Relaxed structures from a DFT study of these cases:
- dicarbonyl(methylcyclopentadienyl)(nitrosyl)molybdenum adsorbed on a full inhibitor layer of butanethiol (bound by BuSH → C4H9S* + ½ H2; 6.1 per nm²) on bare W(110)
- the reaction Mo(MeCp)(CO)2(NO) → O* + C8H7MoNO2* (Mo(MeCp)(CO)2(NO) = dicarbonyl(methylcyclopentadienyl)(nitrosyl)molybdenum) at a full inhibitor layer of butanethiol (bound by BuSH → C4H9S* + ½ H2; 6.1 per nm²) on bare W(110)
- the reaction [C4H9S]* + Mo(MeCp)(CO)2(NO) → MeCp* + [C4H9S]Mo(CO)2(NO) (Mo(MeCp)(CO)2(NO) = dicarbonyl(methylcyclopentadienyl)(nitrosyl)molybdenum) at a full inhibitor layer of butanethiol (bound by BuSH → C4H9S* + ½ H2; 6.1 per nm²) on bare W(110)
- the reaction Mo(MeCp)(CO)2(NO) → Mo(MeCp)(CO)(NO)* + CO* (Mo(MeCp)(CO)2(NO) = dicarbonyl(methylcyclopentadienyl)(nitrosyl)molybdenum) at a full inhibitor layer of butanethiol (bound by BuSH → C4H9S* + ½ H2; 6.1 per nm²) on bare W(110)
- dicarbonyl(methylcyclopentadienyl)(nitrosyl)molybdenum adsorbed on a full inhibitor layer of butanethiol (bound by BuSH → C4H9S* + ½ H2; 6.1 per nm²), less one molecule per cell, on bare W(110)
- the reaction Mo(MeCp)(CO)2(NO) → Mo(MeCp)(CO)2(NO)* (between the inhibitors; Mo(MeCp)(CO)2(NO) = dicarbonyl(methylcyclopentadienyl)(nitrosyl)molybdenum) at a full inhibitor layer of butanethiol (bound by BuSH → C4H9S* + ½ H2; 6.1 per nm²), less one molecule per cell, on bare W(110)
- the reaction Mo(MeCp)(CO)2(NO) → O* + C8H7MoNO2* (Mo(MeCp)(CO)2(NO) = dicarbonyl(methylcyclopentadienyl)(nitrosyl)molybdenum) at a full inhibitor layer of butanethiol (bound by BuSH → C4H9S* + ½ H2; 6.1 per nm²), less one molecule per cell, on bare W(110)
- the reaction [C4H9S]* + Mo(MeCp)(CO)2(NO) → MeCp* + [C4H9S]Mo(CO)2(NO) (Mo(MeCp)(CO)2(NO) = dicarbonyl(methylcyclopentadienyl)(nitrosyl)molybdenum) at a full inhibitor layer of butanethiol (bound by BuSH → C4H9S* + ½ H2; 6.1 per nm²), less one molecule per cell, on bare W(110)

They can include metastable forms and reference structures, such as a clean host or a free molecule. Learned potentials proposed many of the starting structures, and made any amorphous part.

A slab (C40H79MoNO3S8W84), relaxed in r2SCAN+rVV10 with the first 42 atoms held:
216
Lattice="12.9382 0 0 -5.9863 11.47 0 0 0 32.5" pbc="T T F"
W 3.862 0.273 6
W 11.586 0.819 6
W 6.373 1.365 6
W 1.159 1.912 6
W 8.883 2.458 6
W 3.669 3.004 6
W -1.545 3.55 6
W 6.179 4.096 6
W 0.965 4.643 6
W 8.69 5.189 6
W 3.476 5.735 6
W -1.738 6.281 6
W 5.986 6.827 6
W 0.772 7.374 6
W 8.497 7.92 6
W 3.283 8.466 6
W -1.931 9.012 6
W 5.793 9.558 6
W 0.579 10.104 6
W -4.635 10.651 6
W 3.09 11.197 6
W 0 0 8.235
W 7.724 0.546 8.235
W 2.51 1.092 8.235
W 10.235 1.639 8.235
W 5.021 2.185 8.235
W -0.193 2.731 8.235
W 7.531 3.277 8.235
W 2.317 3.823 8.235
W 10.042 4.37 8.235
W 4.828 4.916 8.235
W -0.386 5.462 8.235
W 7.338 6.008 8.235
W 2.124 6.554 8.235
W -3.09 7.101 8.235
W 4.635 7.647 8.235
W -0.579 8.193 8.235
W 7.145 8.739 8.235
W 1.931 9.285 8.235
W -3.283 9.832 8.235
W 4.441 10.378 8.235
W -0.772 10.924 8.235
W 6.388 1.357 10.416
W 8.867 2.467 10.427
W 3.684 2.991 10.438
W 6.166 4.105 10.429
W 8.681 5.186 10.449
W -1.757 6.297 10.44
W 8.479 7.917 10.447
W -1.929 8.998 10.43
W 3.863 0.252 10.467
W 11.601 0.833 10.482
W 1.163 1.901 10.529
W -1.559 3.523 10.49
W 0.951 4.645 10.466
W 3.47 5.735 10.517
W 5.967 6.818 10.489
W 0.79 7.384 10.524
W 5.802 9.566 10.471
W 0.574 10.075 10.492
W -4.619 10.642 10.455
W 3.095 11.201 10.473
W 3.276 8.453 10.554
W 5.034 2.211 12.545
W 7.729 0.611 12.572
W 7.458 3.291 12.621
W 9.979 4.402 12.609
W -0.511 5.405 12.568
W 7.305 6.016 12.626
W -3.096 7.089 12.628
W 7.157 8.751 12.63
W -3.245 9.769 12.622
W 4.465 10.471 12.615
W -0.749 10.852 12.616
W 2.575 0.948 12.742
W 10.154 1.692 12.739
W -0.16 2.784 12.74
W 2.386 3.693 12.67
W 4.831 4.948 12.733
W -5.928 11.421 12.735
W 2.103 6.404 12.832
W 4.58 7.689 12.808
W -0.576 8.127 12.769
W 1.883 9.316 12.93
N 3.681 9.227 14.12
C 0.959 7.804 14.169
S 0.876 4.532 14.343
S 11.884 1.335 14.419
S 3.558 2.427 14.431
C 3.799 6.203 14.378
S 8.964 3.055 14.489
S 0.86 10.946 14.499
S 6.745 7.333 14.584
S -4.258 10.817 14.571
S -1.795 7.097 14.702
O 4.243 10.397 14.661
O 4.488 5.166 14.79
Mo 2.946 7.74 15.271
O 0.965 7.475 15.468
H -4.111 7.893 15.542
H 5.413 3.326 15.6
H 5.318 1.557 15.696
H 9.131 5.127 15.704
H -0.934 9.112 15.752
H 7.24 1.406 15.886
C 4.776 2.483 15.863
C 9.508 4.128 15.919
H 10.598 4.167 15.878
H 8.506 0.198 15.997
C 7.426 0.342 16.033
C 7.846 7.827 15.997
C -1.722 8.414 16.038
H -2.668 8.952 16.03
H 5.374 9.056 16.04
C 1.321 4.225 16.12
H -2.519 11.356 16.148
C 2.386 0.037 16.218
H 2.188 1.108 16.189
C 12.054 1.575 16.241
H 1.413 3.139 16.155
H 2.322 4.656 16.18
H 7.515 8.832 16.258
H 0.189 1.534 16.429
H -1.235 2.588 16.435
C 4.602 8.583 16.62
H 5.238 6.452 16.724
H 5.658 11.013 16.749
H 10.254 0.588 16.83
H -0.645 4.784 16.829
H 3.19 10.265 16.949
H 7.174 6.025 17.007
C 4.522 7.217 16.971
C 11.319 0.537 17.062
C 3.432 9.234 17.105
H 9.039 2.438 17.159
C 8.964 3.53 17.205
C 0.388 4.757 17.189
C 7.814 6.894 17.207
H -0.298 11.468 17.246
C 4.239 2.576 17.276
H 3.272 3.081 17.303
H 7.897 3.76 17.271
H 0.856 10.159 17.257
C 0.777 11.25 17.274
H 0.646 5.795 17.39
H 8.815 6.483 17.352
H -0.384 7.429 17.357
C -1.423 7.759 17.376
H -5.288 10.912 17.418
H -2.028 6.852 17.498
H -3.948 9.8 17.463
C -4.196 10.86 17.452
H 4.065 1.576 17.669
C 3.329 7.021 17.7
C 2.645 8.264 17.736
H 5.253 4.361 17.92
H 6.222 2.918 18.015
H 3.123 4.908 18.07
C 5.216 3.302 18.195
H 1.666 8.409 18.171
H -0.044 2.964 18.283
H 6.433 8.105 18.326
H 10.733 3.706 18.375
H -1.115 9.621 18.4
H 8.457 0.219 18.517
C 0.472 3.907 18.465
C 9.685 4.002 18.458
H 9.687 5.095 18.506
C 7.371 7.574 18.501
C 7.37 0.334 18.559
C 11.55 0.726 18.563
H 7.195 1.411 18.61
C 3.036 5.863 18.578
C -1.642 8.678 18.57
H -2.7 8.929 18.638
C 2.294 0.047 18.74
H -0.322 0.894 18.742
H 2.029 1.111 18.725
H 1.513 3.63 18.661
H 3.388 0.009 18.752
H 8.104 8.339 18.774
H 11.047 1.639 18.897
H 2.046 5.944 19.016
H 5.623 10.1 19.119
H 4.04 10.823 19.315
H 6.485 5.816 19.402
H 3.76 5.854 19.4
C 5.108 11.017 19.415
H -1.077 5.019 19.511
C 4.862 3.125 19.665
C 9.089 3.433 19.738
C -0.108 4.565 19.712
C 7.198 6.605 19.66
H 9.144 2.342 19.75
H 8.036 3.709 19.835
H 1.084 10.075 19.839
C 0.852 11.143 19.822
H 3.832 3.432 19.866
H 8.142 6.122 19.922
H -0.141 7.784 19.862
C -1.197 8.069 19.891
H -0.235 11.241 19.894
H 4.951 2.076 19.957
H -5.304 10.83 20.034
C -4.216 10.879 20.023
H 0.538 5.355 20.098
H -1.771 7.167 20.119
H -3.841 9.861 20.146
H 5.516 3.709 20.316
H -0.24 3.833 20.513
H 5.316 11.198 20.472
H 9.614 3.804 20.622
H 6.826 7.113 20.553
H 7.272 0.122 20.718
H -1.329 8.768 20.72
H -3.897 11.453 20.896

A slab (C40H79MoNO3S8W84), relaxed in r2SCAN+rVV10 with the first 42 atoms held:
216
Lattice="12.9382 0 0 -5.9863 11.47 0 0 0 32.5" pbc="T T F"
W 3.862 0.273 6
W 11.586 0.819 6
W 6.373 1.365 6
W 1.159 1.912 6
W 8.883 2.458 6
W 3.669 3.004 6
W -1.545 3.55 6
W 6.179 4.096 6
W 0.965 4.643 6
W 8.69 5.189 6
W 3.476 5.735 6
W -1.738 6.281 6
W 5.986 6.827 6
W 0.772 7.374 6
W 8.497 7.92 6
W 3.283 8.466 6
W -1.931 9.012 6
W 5.793 9.558 6
W 0.579 10.104 6
W -4.635 10.651 6
W 3.09 11.197 6
W 0 0 8.235
W 7.724 0.546 8.235
W 2.51 1.092 8.235
W 10.235 1.639 8.235
W 5.021 2.185 8.235
W -0.193 2.731 8.235
W 7.531 3.277 8.235
W 2.317 3.823 8.235
W 10.042 4.37 8.235
W 4.828 4.916 8.235
W -0.386 5.462 8.235
W 7.338 6.008 8.235
W 2.124 6.554 8.235
W -3.09 7.101 8.235
W 4.635 7.647 8.235
W -0.579 8.193 8.235
W 7.145 8.739 8.235
W 1.931 9.285 8.235
W -3.283 9.832 8.235
W 4.441 10.378 8.235
W -0.772 10.924 8.235
W 3.667 3.017 10.439
W 8.695 5.185 10.439
W 5.995 6.817 10.431
W 8.493 7.92 10.443
W -1.919 9 10.449
W -4.624 10.639 10.438
W 3.875 0.287 10.481
W 11.578 0.803 10.491
W 6.362 1.383 10.453
W 1.166 1.908 10.497
W 8.864 2.46 10.459
W -1.54 3.559 10.492
W 6.164 4.096 10.461
W 0.959 4.624 10.48
W 3.469 5.727 10.477
W -1.743 6.287 10.453
W 0.765 7.357 10.496
W 3.3 8.47 10.507
W 5.796 9.574 10.497
W 0.593 10.118 10.491
W 3.111 11.203 10.516
W 2.524 1.104 12.607
W -0.222 2.683 12.61
W 7.542 3.348 12.627
W 10.034 4.395 12.625
W 4.825 4.935 12.638
W 7.332 6.012 12.626
W 2.103 6.529 12.581
W -3.102 7.101 12.603
W 7.145 8.74 12.611
W -3.288 9.802 12.623
W -0.811 10.81 12.62
W 7.713 0.591 12.709
W 10.208 1.733 12.744
W 5.006 2.216 12.74
W 4.656 7.558 12.657
W -0.555 8.186 12.691
W 2.344 3.79 12.779
W -0.402 5.45 12.793
W 1.84 9.242 12.759
W 4.355 10.362 12.82
W 6.986 11.395 12.769
O 3.698 8.688 13.976
N 2.538 10.801 13.974
S 11.327 0.421 14.429
S 5.951 0.798 14.415
S 9.104 3.152 14.521
S 0.612 4.006 14.466
S -1.601 6.819 14.489
S -4.174 11.095 14.468
S 4.097 3.647 14.617
S 6.682 7.339 14.565
H 4.818 5.746 15.645
H -4.197 8.063 15.632
Mo 2.716 9.598 15.611
H 3.168 1.181 15.727
H 2.861 6.885 15.695
H 6.655 2.551 15.782
H 9.425 5.157 15.813
H 5.954 4.434 15.947
C 2.314 0.556 15.993
C 6.511 1.499 16.028
C 9.647 4.111 16.036
C 4.897 4.71 15.974
C 7.698 8.047 15.957
H -1.467 8.68 15.954
H 7.351 9.082 16.039
H -1.007 1.976 16.063
H 10.732 3.983 16.073
C -1.164 7.643 16.105
H -0.075 7.607 16.133
H 7.487 1.04 16.17
C 11.349 1.056 16.159
H 1.457 1.205 16.178
C 0.707 4.595 16.229
H 1.463 5.379 16.186
H 10.306 1.322 16.327
H 5.015 8.33 16.306
H -0.266 5.062 16.381
C 2.985 7.468 16.605
C 1.091 9.731 16.573
C 4.123 8.268 16.918
H 4.637 1.752 17.02
H -2.399 10.646 17.041
C 2.788 10.851 17.041
H 6.915 11.352 17.1
C 5.604 1.29 17.216
H 0.291 2.748 17.241
H 1.994 3.141 17.157
H 7.991 6.341 17.247
H -2.895 7.018 17.21
C 7.436 7.286 17.241
H -4.104 10.266 17.152
H 5.295 10.686 17.249
C -3.39 11.094 17.157
C 11.852 0.145 17.258
H 8.978 2.515 17.315
C 1.003 3.571 17.306
C 8.957 3.608 17.288
H 7.9 3.891 17.256
C 4.252 4.5 17.329
H 3.234 4.886 17.301
C -1.809 7.024 17.331
H 6.383 7.013 17.273
O 0.175 9.819 17.306
H 5.432 0.229 17.366
H -1.513 5.976 17.428
H 4.186 3.436 17.564
C 2.223 7.351 17.792
H 1.249 6.891 17.862
O 8.769 0.065 18
H 4.893 6.297 18.292
C 4.033 8.581 18.312
H 7.32 1.675 18.43
H 6.068 5 18.386
C 4.997 5.225 18.448
H 7.251 9.075 18.397
C 2.486 0.375 18.48
H 3.154 1.239 18.457
C 6.254 1.881 18.472
H 6.148 2.966 18.465
C 7.76 8.108 18.484
H -4.109 8.333 18.509
H 1.476 0.788 18.558
C 11.671 0.866 18.6
H -0.639 1.759 18.602
H 10.659 3.889 18.565
C 9.592 4.145 18.567
H 9.541 5.235 18.566
C -1.433 7.767 18.617
H -1.838 8.78 18.566
H 10.642 1.22 18.664
C 0.907 4.226 18.689
H 1.566 5.096 18.705
H -0.352 7.9 18.657
H -0.109 4.619 18.822
C 2.869 8.025 18.842
H 4.736 9.194 18.856
H -2.174 10.621 19.682
C -3.197 10.999 19.708
C 11.981 0.025 19.83
H 5.886 0.231 19.812
C 5.731 1.312 19.782
H 2.284 2.941 19.761
C 8.943 3.609 19.836
C 4.479 4.885 19.836
H 6.244 7.354 19.831
C 7.331 7.439 19.783
H -3.867 10.141 19.776
H 6.964 10.998 19.755
H 4.667 1.504 19.93
H 9.005 2.52 19.885
C 1.272 3.332 19.866
H 7.884 3.879 19.881
H 3.44 5.2 19.949
H 7.743 6.43 19.87
H -2.983 6.979 19.939
C -1.899 7.082 19.894
H 0.597 2.483 19.976
H 4.533 3.812 20.037
H -1.47 6.081 19.989
H 5.233 10.73 19.985
C 2.313 8.239 20.212
H 1.552 9.025 20.216
H 2.675 0.115 20.623
H 6.264 1.752 20.628
H 5.061 5.396 20.605
H 1.843 7.331 20.6
H 11.997 0.646 20.728
H 9.43 4.019 20.723
H 7.663 8.011 20.653
H 1.236 3.903 20.797
H -1.587 7.658 20.768
H 3.094 8.536 20.914

A slab (C40H79MoNO3S8W84), relaxed in r2SCAN+rVV10 with the first 42 atoms held:
216
Lattice="12.9382 0 0 -5.9863 11.47 0 0 0 32.5" pbc="T T F"
W 3.862 0.273 6
W 11.586 0.819 6
W 6.373 1.365 6
W 1.159 1.912 6
W 8.883 2.458 6
W 3.669 3.004 6
W -1.545 3.55 6
W 6.179 4.096 6
W 0.965 4.643 6
W 8.69 5.189 6
W 3.476 5.735 6
W -1.738 6.281 6
W 5.986 6.827 6
W 0.772 7.374 6
W 8.497 7.92 6
W 3.283 8.466 6
W -1.931 9.012 6
W 5.793 9.558 6
W 0.579 10.104 6
W -4.635 10.651 6
W 3.09 11.197 6
W 0 0 8.235
W 7.724 0.546 8.235
W 2.51 1.092 8.235
W 10.235 1.639 8.235
W 5.021 2.185 8.235
W -0.193 2.731 8.235
W 7.531 3.277 8.235
W 2.317 3.823 8.235
W 10.042 4.37 8.235
W 4.828 4.916 8.235
W -0.386 5.462 8.235
W 7.338 6.008 8.235
W 2.124 6.554 8.235
W -3.09 7.101 8.235
W 4.635 7.647 8.235
W -0.579 8.193 8.235
W 7.145 8.739 8.235
W 1.931 9.285 8.235
W -3.283 9.832 8.235
W 4.441 10.378 8.235
W -0.772 10.924 8.235
W 6.388 1.357 10.416
W 8.868 2.467 10.427
W 3.684 2.991 10.438
W 6.166 4.105 10.429
W 8.681 5.186 10.449
W -1.756 6.297 10.441
W 8.48 7.917 10.446
W -1.929 8.998 10.431
W 3.863 0.251 10.467
W 11.601 0.833 10.482
W 1.163 1.901 10.528
W -1.56 3.522 10.49
W 0.951 4.645 10.466
W 3.471 5.735 10.517
W 5.968 6.818 10.488
W 0.791 7.384 10.525
W 5.801 9.565 10.471
W 0.574 10.075 10.493
W -4.619 10.642 10.455
W 3.095 11.2 10.474
W 3.277 8.453 10.552
W 5.034 2.211 12.543
W 7.728 0.612 12.573
W 7.457 3.291 12.62
W 9.979 4.401 12.609
W -0.51 5.403 12.57
W 7.305 6.016 12.628
W -3.096 7.09 12.628
W 7.157 8.75 12.629
W -3.246 9.769 12.624
W 4.464 10.471 12.615
W -0.75 10.851 12.616
W 2.576 0.948 12.742
W 10.156 1.692 12.741
W -0.16 2.783 12.741
W 2.385 3.694 12.669
W 4.831 4.948 12.731
W -5.929 11.42 12.733
W 2.104 6.408 12.831
W 4.576 7.689 12.806
W -0.575 8.125 12.77
W 1.884 9.315 12.931
N 3.683 9.227 14.119
C 0.959 7.803 14.17
S 0.871 4.524 14.348
S 11.886 1.331 14.421
S 3.555 2.427 14.431
C 3.798 6.201 14.382
S 8.96 3.047 14.488
S 0.863 10.946 14.499
S 6.745 7.334 14.586
S -4.251 10.821 14.575
S -1.792 7.088 14.699
O 4.243 10.396 14.661
O 4.486 5.164 14.79
Mo 2.95 7.739 15.273
O 0.967 7.481 15.47
H -4.111 7.906 15.532
H 5.431 3.314 15.584
H 5.321 1.545 15.681
H 9.149 5.122 15.7
H -0.941 9.109 15.752
H 7.244 1.392 15.905
C 4.788 2.476 15.85
C 9.519 4.119 15.912
H 10.609 4.15 15.865
H 8.507 0.179 16.008
C 7.426 0.326 16.043
C 7.849 7.834 15.995
C -1.717 8.4 16.042
H -2.669 8.925 16.047
H 5.378 9.058 16.037
C 1.325 4.217 16.123
H -2.498 11.351 16.142
C 2.408 0.032 16.22
H 2.209 1.103 16.196
C 12.065 1.567 16.244
H 1.427 3.132 16.154
H 2.322 4.657 16.181
H 7.515 8.837 16.258
H 0.201 1.523 16.425
H -1.221 2.581 16.443
C 4.609 8.582 16.619
H 5.248 6.451 16.709
H 5.671 11.005 16.75
H 10.267 0.581 16.84
H -0.644 4.749 16.847
H 7.214 6.019 17.004
C 4.532 7.214 16.961
H 3.198 10.26 16.964
C 11.334 0.528 17.066
C 3.441 9.229 17.111
H 9.042 2.434 17.156
C 8.977 3.527 17.201
C 0.392 4.737 17.199
C 7.834 6.901 17.206
H -0.301 11.449 17.249
C 4.258 2.575 17.266
H 3.296 3.089 17.296
H 7.912 3.767 17.274
H 0.849 10.136 17.256
C 0.773 11.227 17.278
H 0.636 5.779 17.399
H 8.845 6.513 17.354
H -0.344 7.457 17.358
C -1.397 7.74 17.374
H -5.26 10.899 17.422
H -1.962 6.805 17.478
H -3.914 9.794 17.465
C -4.168 10.852 17.455
H 4.075 1.576 17.659
C 3.341 7.012 17.694
C 2.657 8.255 17.739
H 5.291 4.349 17.912
H 6.246 2.896 17.999
H 3.157 4.898 18.061
C 5.245 3.29 18.183
H 1.68 8.397 18.18
H -0.002 2.935 18.294
H 6.406 8.051 18.331
H 10.754 3.688 18.361
C 9.709 3.993 18.45
H -1.195 9.603 18.425
H 8.45 0.181 18.531
C 0.502 3.886 18.473
H 9.72 5.086 18.497
C 7.372 7.57 18.499
C 7.364 0.304 18.569
C 11.573 0.714 18.567
H 7.196 1.381 18.622
C 3.056 5.851 18.57
C -1.668 8.629 18.579
C 2.321 0.04 18.743
H -0.297 0.876 18.74
H 2.051 1.103 18.73
H 1.548 3.624 18.655
H -2.739 8.817 18.65
H 3.415 0.008 18.754
H 8.067 8.374 18.756
H 11.076 1.628 18.905
H 2.064 5.92 19.003
H 5.638 10.085 19.116
H 4.06 10.819 19.326
H 3.776 5.85 19.395
H 6.588 5.777 19.425
C 5.13 11.005 19.418
H -1.072 4.925 19.557
H 9.154 2.336 19.738
C 4.893 3.111 19.653
C 9.115 3.428 19.732
C -0.072 4.53 19.73
C 7.263 6.603 19.667
H 8.067 3.718 19.838
H 1.061 10.042 19.84
C 0.835 11.111 19.826
H 4.972 2.059 19.941
H 3.867 3.428 19.859
H 8.234 6.171 19.921
H -0.121 7.794 19.857
C -1.19 8.024 19.891
H -0.252 11.215 19.892
H -5.272 10.82 20.041
C -4.183 10.868 20.025
H 0.54 5.362 20.081
H -1.715 7.091 20.106
H -3.809 9.849 20.143
H 5.556 3.684 20.305
H -0.135 3.804 20.544
H 5.347 11.182 20.474
H 9.651 3.786 20.614
H 6.877 7.099 20.561
H 7.253 0.085 20.726
H -1.356 8.703 20.731
H -3.86 11.437 20.9
